First-principles data

r2SCAN meta-GGA run on Sc6Zn4CdSi [#65] finished: electronic density of states near the Fermi level (within about 0.4 eV) = 0.645 states/eV per atom, formation energy referenced to the Cmmm phases of Sc6Zn5Si and Sc6Cd5Si = 9.853 meV atom⁻¹
DFT-LDA run on Cs2AgPbBr3Cl3 [#42] finished: electronic density of states near the Fermi level (within about 0.4 eV) = 0.137 states/eV per atom
DFT (PBEsol) run on Ni12AgSn3 [#123] finished: electronic density of states near the Fermi level (within about 0.4 eV) = 1.101 states/eV per atom, spin polarization near the Fermi level = -20.20 %, Voigt–Reuss–Hill shear modulus = 77.06 GPa, isotropic Young's modulus in the Voigt–Reuss–Hill (VRH) scheme = 203.6 GPa, C11 = 254.1 GPa, C12 = 158.6 GPa
r2SCAN meta-GGA run on CeCo4B4-type YRh4B4, Ag_Rh defect, x_Ag = 12.5% finished: electronic density of states near the Fermi level (within about 0.4 eV) = 0.366 states/eV per atom
HSE06 hybrid DFT run on Sc4RuAg [#123] finished: electronic density of states near the Fermi level (within about 0.4 eV) = 0.608 states/eV per atom
optB88-vdW run on Si4C3Ge [#6] finished: electronic density of states near the Fermi level (within about 0.4 eV) = 0.099 states/eV per atom
DFT (PBEsol) run on MgYCu2 [#225], Sc_Y defect, 1 of 8 replaced finished: electronic density of states near the Fermi level (within about 0.4 eV) = 0.646 states/eV per atom
DFT (PBEsol) run on D022 TaPd3 [I4/mmm], Cd substituting for Pd (site 2 of 2), 1 in 27 finished: electronic density of states near the Fermi level (within about 0.4 eV) = 0.413 states/eV per atom
HSE06 hybrid DFT run on RuIr3 [#194], Co_Ru defect, 1 of 6 replaced finished: electronic density of states near the Fermi level (within about 0.4 eV) = 0.804 states/eV per atom, spin polarization near the Fermi level = -2.18 %, total magnetic moment per cell = 1.827 Bohr magnetons, highest spin magnetic moment among all atomic sites = 2.453 Bohr magnetons
DFT-LDA run on Rh2AuIn [#123], Ga_Au defect, x_Ga = 12.5% finished: electronic density of states near the Fermi level (within about 0.4 eV) = 0.805 states/eV per atom
r2SCAN+SOC run on TaNbN [#164] finished: electronic density of states near the Fermi level (within about 0.4 eV) = 0.428 states/eV per atom
r2SCAN meta-GGA run on HfTiC2 [#129], neutral C_i defect, supercell of 32 atoms finished: electronic density of states near the Fermi level (within about 0.4 eV) = 0.174 states/eV per atom